Calculated properties

When Al4TeSSe2 [P3m1] is calculated with HSE06 hybrid DFT (remark: doubtful: it includes the strain energy of another functional's geometry), the energy of mixing from Al2TeSe and Al2SSe in the P-6m2 structure is 26.29 meV/atom.